Computed values

Calculations on Si substituting for Ge (next to 5 Ge, 2 Mo and 3 Ti) in TiMo2Ge6 in C222 (1 in 24) with HSE06 hybrid DFT yield a substitution energy of -0.36 eV.
With PET-OMAD-S (machine-learned potential), we obtain for Nb substituting for V (site 2 of 8) in V2IrCoGe2 in Pm (1 in 16) a substitution energy of -0.20 eV.
With SG4, we obtain for In substituting for Au in Ca2AuCu3Ge4 in P-4m2 (1 in 4) (remark: doubtful: it includes the strain energy of another functional's geometry) a substitution energy of 0.51 eV.
With MACE-MPA-0 (machine-learned potential), we obtain for an In-on-Lu substitution (In_Lu) in M-type lutetium tantalate (on 1 of 4 sublattice sites) a substitution energy of 6.17 eV.
With DFT-LDA, we obtain for a Na-on-Ge substitution (Na_Ge) in kesterite-type copper zinc germanium sulfide (on 1 of 4 sublattice sites) (remark: doubtful: it includes the strain energy of another functional's geometry) a substitution energy of 1.22 eV.
Calculations on a Nb-on-Ta substitution (Nb_Ta) in TaSn3SSe7 in P3m1 (on 1 of 4 sublattice sites) with r2SCAN+SOC (remark: doubtful: it includes the strain energy of another functional's geometry) yield a substitution energy of -0.22 eV.
With HSE06 hybrid DFT, we obtain for Sr substituting for La in La2ScIr4Ga3 in C222 (1 in 6) a substitution energy of 1.09 eV.
Calculations on a W-on-Hf substitution (W_Hf) in HfTi5N5 in C2/m (on 1 of 4 sublattice sites) with r2SCAN+SOC (remark: doubtful: it includes the strain energy of another functional's geometry) yield a substitution energy of 3.55 eV.
Calculations on W substituting for V in V2MoIr in Fm-3m (1 in 16) with r2SCAN+SOC yield a substitution energy of 1.20 eV.
With BEEF-vdW, we obtain for a Ti-on-Zr substitution (Ti_Zr) (7-fold site) in Zr5Te4 in I4/m (on 1 of 15 sublattice sites) (remark: doubtful: it includes the strain energy of another functional's geometry) a substitution energy of 0.47 eV.
With DFT (PBEsol), we obtain for an Au-on-Ag substitution (Au_Ag) (site 1 of 2) in Ag2CuAsS4 in I-4 (on 1 of 8 sublattice sites) a substitution energy of 0.50 eV.
Calculations on a Li-on-Pb substitution (Li_Pb) in lead dioxide in Pnma (on 1 of 8 sublattice sites) with optB88-vdW yield a substitution energy of 3.28 eV.
Calculations on a Si-on-Al substitution (Si_Al) in RhGa4Al in I4/mcm (on 1 of 4 sublattice sites) with optB88-vdW (remark: doubtful: it includes the strain energy of another functional's geometry) yield a substitution energy of 0.82 eV.
With vdW-DF-cx, we obtain for a Mn-on-Ni substitution (Mn_Ni) (site 1 of 2) in HfMoNi6 in P-6m2 (on 1 of 18 sublattice sites) (remark: doubtful: it includes the strain energy of another functional's geometry) a substitution energy of 0.54 eV.
Calculations on W substituting for Cr in K2MgH4Cr2O10 in P-1 (1 in 6) with r2SCAN+rVV10 (remark: doubtful: it includes the strain energy of another functional's geometry) yield a substitution energy of -1.64 eV.
Calculations on an Ag-on-Ir substitution (Ag_Ir) (site 2 of 3) in W2Ir5Pt in Amm2 (on 1 of 20 sublattice sites) with r2SCAN+SOC (remark: doubtful: it includes the strain energy of another functional's geometry) yield a substitution energy of 1.93 eV.
With DFT (PBEsol), we obtain for a Ti-on-Mo substitution (Ti_Mo) in Cr3Si-type Mo3Pt (on 1 of 24 sublattice sites) (remark: doubtful) a substitution energy of -1.05 eV.
With optB88-vdW, we obtain for a Se-on-N substitution (Se_N) in AgNCO in P21/m (on 1 of 12 sublattice sites) (remark: doubtful: it includes the strain energy of another functional's geometry) a substitution energy of 2.91 eV.
With DFT (PBEsol), we obtain for a Sb-on-Te substitution (Sb_Te) (site 2 of 3) in Cd2Zn2SeTe3 in P3m1 (on 1 of 12 sublattice sites) a substitution energy of 1.32 eV.
Calculations on a Ga-on-Mn substitution (Ga_Mn) in Cu3Au-type MnPt3 (on 1 of 8 sublattice sites) with HSE06 hybrid DFT (remark: doubtful: it includes the strain energy of another functional's geometry) yield a substitution energy of 0.19 eV.
With HSE06 hybrid DFT, we obtain for a P-on-Te substitution (P_Te) (site 1 of 4) in Cd3STe2 in P1 (on 1 of 8 sublattice sites) (remark: doubtful: it includes the strain energy of another functional's geometry) a substitution energy of 2.01 eV.
With r2SCAN meta-GGA, we obtain for a Pt-on-Ir substitution (Pt_Ir) in TiIrCuAl in F-43m (on 1 of 8 sublattice sites) a substitution energy of -0.25 eV.
Calculations on Bi substituting for Hf (site 1 of 2) in Hf2ZrTaS8 in P2/m (1 in 4) with r2SCAN+D3(BJ)+SOC yield a substitution energy of 5.80 eV.
Calculations on a Sb-on-Se substitution (Sb_Se) in Te2Se in R3m (on 1 of 16 sublattice sites) with rVV10 yield a substitution energy of 0.71 eV.
With HSE06 hybrid DFT, we obtain for Co substituting for Ni in YNiP in P63/mmc (1 in 12) a substitution energy of 1.29 eV.
Calculations on an O-on-F substitution (O_F) in Rb2NbF6 in P-3m1 (on 1 of 18 sublattice sites) with HSE06 hybrid DFT (remark: doubtful: the cell isn't fully relaxed) yield a substitution energy of -1.47 eV.
With HSE06 hybrid DFT, we obtain for an Ag-on-Mg substitution (Ag_Mg) (site 1 of 2) in β-magnesium molybdate (on 1 of 4 sublattice sites) (remark: doubtful: it includes the strain energy of another functional's geometry) a substitution energy of 6.89 eV.
Calculations on a Ru-on-Zn substitution (Ru_Zn) in stannite-type Cu2ZnSiTe4 (on 1 of 5 sublattice sites) with HSE06 hybrid DFT (remark: doubtful: it includes the strain energy of another functional's geometry) yield a substitution energy of 2.12 eV.
With PET-OMat-S (machine-learned potential), we obtain for a Na-on-Zr substitution (Na_Zr) (site 1 of 2) in Hf3Zr4TaN8 in R-3m (on 1 of 8 sublattice sites) a substitution energy of 1.42 eV.
Calculations on a Bi-on-Sn substitution (Bi_Sn) in ZrRhSn in P-62c (on 1 of 12 sublattice sites) with r2SCAN+SOC (remark: doubtful: it includes the strain energy of another functional's geometry) yield a substitution energy of 1.01 eV.
Calculations on an As-on-S substitution (As_S) in Ba2SH2 in P-3m1 (on 1 of 6 sublattice sites) with DFT-LDA (remark: doubtful: it includes the strain energy of another functional's geometry) yield a substitution energy of 3.53 eV.
Calculations on a Pd-on-Ag substitution (Pd_Ag) (next to 9 Ag and 3 Au) in AuAg5 in P-62m (on 1 of 30 sublattice sites) with DFT (PBEsol) (remark: doubtful) yield a substitution energy of -0.26 eV.